Calculations on a slab of Si(111) (surface site fractions ⅔ H and ⅓ Br, lattice strain −1%) with LDA yield a grafting energy of -0.268 eV per site, an ionization potential of 5.11 eV and an electron affinity (E<sub>vac</sub> − E<sub>C</sub>) of 4.73 eV.